| crystal | system | functional | remark | infrared intensity per cell for polarization perpendicular to the surface [km/mol] |
|---|---|---|---|---|
| low-cristobalite SiO2(101) (single-silanol coverage: 4.9 nm⁻²) | band of the O-H stretch of weakly hydrogen-bonded OH bonded to Si (one mode per cell) at the reacting site before the step O-Ru(C5H5)(CO)2* + H2O → O-Ru(OH)(CO)2* + CpH (earlier: RuCpEt(CO)2 binds at O-H and loses Et as C2H6), cell area 1.6 nm² | rev-vdW-DF2 | not checked against measurements | 54 |